DFT results

Formula  Space group  Functional  Result
Bi₂AlLiRb₂  Ibam  r²SCAN+rVV10  effective hole mass parallel to a 0.46 m₀; c-axis hole effective mass 0.63 m₀; mh* along b 11 m₀
LuSeO₃Cl  Pnma  DFT (r2SCAN)  average QTAIM charge of Lu 2.27 e; average QTAIM charge of Se 2.14 e; average QTAIM charge of Cl -0.77 e; average QTAIM charge of O -1.22 e
Ag₃TlCl₂F₆  C2/m  r²SCAN shifted to the HSE06 gap  calculated blueshift of the absorption onset from the bandgap 0.09 eV; E_onset (direct absorption, α = 10/μm) 0.78 eV; α_dir(589 nm) 22 per μm; ideal solar conversion efficiency of a 0.5 micron thick PV cell without phonon-assisted absorption 20.6 %
DyTlTe₂  R3̄m  r²SCAN+rVV10  electron eff. mass (ab plane) 0.39 m₀; c-axis electron effective mass 5.0 m₀